Simulation summary

* tetragonal Cs3RbPd2H8 (P-4): SCAN (remark: doubtful: it includes the strain energy of another functional's geometry) energy of mixing from Cs2PdH4 and Rb2PdH4 in the P42/mnm structure 2.733 meV/atom